We ran PBE0 on a N atom occupying an O lattice site (N_O) in MgO [Fm-3m] and found that its metastable transition level above valence band (+3/+2) is 0.82 eV and its metastable transition level above valence band (+2/+1) is 0.50 eV. When a Se-site vacancy (V_Se) in CdBe2Se3 [Fdd2] (Wyckoff site 16b, x = 0.0, y = 0.26, z = 0.14, growth conditions minimizing the defect formation energy) is calculated with r2SCAN with HSE06 band edges (remark: further charges may be stable), the formation energy with Fermi level in mid gap is 2.02 eV. We ran r2SCAN with HSE06 band edges on a Sc-site vacancy (v_Sc) in scheelite-type ScVO4 [I4_1/a] (in the growth regime where the defect forms most readily) and found that its formation energy with Fermi level at valence band top (charge +2) is 3.35 eV, its formation energy with Fermi level at valence band top (charge -1) is 6.90 eV and its formation energy with Fermi level at valence band top (charge -3) is 9.49 eV. We ran DFT (r2SCAN) on a SrZnTi2O6(010) slab [C2/c] (terminated by Zn over 2 O and Sr) and found that its outer atoms move out from slab middle (Zn) is -0.75 Å.